* Y3Zn (Cmmm): PET-MAD-S 1.6 (machine-learned potential) volume 28.1 Å³ per atom
* baddeleyite-type TiO₂ (P2₁/c, #14), In replacing Ti (In_{Ti}), 1 in 8: DFT (PBEsol) (remark: doubtful) net spin moment of the cell 0.468 μB, largest spin moment on one atom 0.066 μB
* keithconnite (Pd₂₀Te₇), I replacing Te (I_{Te}) (12-fold site), 1 in 14: HISS density of states within about 0.4 eV of the Fermi level 0.298 states/eV per atom
* Ca₄O₃F₂ (C2/m, #12), (001) face, 14.3 Å film: DFT (PBEsol) surface energy 0.37 J/m²
* SmAu₂Si₂ (I4/mmm, #139): DFT (PBEsol) formation energy -0.65 eV per atom
* Ge₅Si (P2₁, #4), (001) face, 11.8 Å film, hydrogen-capped: r2SCAN+rVV10 (remark: doubtful: it includes the strain energy of another functional's geometry) surface energy relative to the bulk and H2 molecules 0.465 J/m²
* Sn₃GeS₃Se₅ (Pm, #6), Ta replacing Sn (Ta_{Sn}) (next to 2 S and 4 Se), 1 in 6: r2SCAN+D3(BJ) (remark: doubtful: the moment doesn't fit the electron count, so bands are partly filled on this k-mesh) net spin moment of the cell 0.504 μB, largest spin moment on one atom 0.142 μB
* SrRuAlO₆ (P312, #149): DFT (PBEsol) bulk modulus 101 GPa
* Ba₃Sr₃Ir₃AlGa₂ (Cm, #8): DFT (r2SCAN) bulk modulus 25 GPa
* ZrTiMo2Si4 (Pmm2), Ta substituting for Zr, 1 in 4: optB88-vdW (remark: doubtful: it includes the strain energy of another functional's geometry) substitution energy 0.26 eV
* Zn₄SiGeO₈ (I4̄, #82): HSE06+BSE reflectance at 589 nm 9.207 %, refractive index at 589 nm 1.871
* Mg₅Rh₆Bi (C2/m, #12), neutral Mg-on-Rh antisite defect (Mg_{Rh}) (8-fold site), 36-atom cell, from the pure elements: DFT (r2SCAN) formation energy 0.55 eV
* BaLuAuTe₃ (Cmcm, #63): SevenNet-l3i5 (machine-learned potential) shear modulus (Hill average) 10.73 GPa, Young's modulus (Hill average) 29.03 GPa, highest zone-centre vibration of the computed cell 130.7 cm⁻¹, Poisson's ratio (Hill average) 0.352, longitudinal speed of sound in a polycrystal 2.490 km/s, transverse speed of sound in a polycrystal 1.189 km/s
* AgTeO₃ (P2₁/m, #11), As replacing Te (As_{Te}) (6-fold site), 1 in 8: DFT (r2SCAN) lattice constant a 5.483 Å, lattice constant b 7.331 Å, lattice constant c 6.872 Å, mean distance from the doped site to its 6 nearest neighbours 1.849 Å, change in volume per atom -2.629 %
* PdCrO₄ (Cmmm, #65), (010) face, 9.5 Å film: DFT (PBEsol) surface energy 0.75 J/m²
* LiRhGa2 (Fm-3m), Ir substituting for Rh, 1 in 8: HISS density of states within about 0.4 eV of the Fermi level 0.287 states/eV per atom
* ordered ZrBr₂.₅Cl₀.₅ (Amm2, #38), neutral vacancy on the Cl sublattice (V_{Cl}), 32-atom cell: r2SCAN+D3(BJ) mean outward shift of the defect site's first shell of neighbours 0.215 Å, largest shift of a host atom 0.217 Å
* beta-V₂O₅: MS1 electron effective mass 1.13 electron masses
* Bi2InS4I (C2/m): DFT-LDA calculated band gap 1.16 eV
* Mg₅Y (R32, #155), (101̄0) face, 6.4 Å film: DFT (PBEsol) mean distance to the nearest neighbour 3.081 Å, distance between the film's outermost nuclei 6.530 Å, shortest distance between two atoms 2.937 Å
* VAu₅ (P2/m, #10): MACE-MPA-0 (machine-learned potential) volume 17.6 Å³ per atom
* Y₃Pd₂Zn (P3̄m1, #164), (101̄0) face, 4.3 Å film: r2SCAN+rVV10 work function 3.08 eV
* Co4Pt3Pd2Ni (P4/mmm), (110) surface, 5.6 Å film: MACE-MPA-0 (machine-learned potential) surface energy 1.93 J/m²
* Ni₂In₃ (P3̄m1, #164), (112̄0) face, 8.7 Å film: AM05 (remark: doubtful: it includes the strain energy of another functional's geometry) surface energy 1.22 J/m²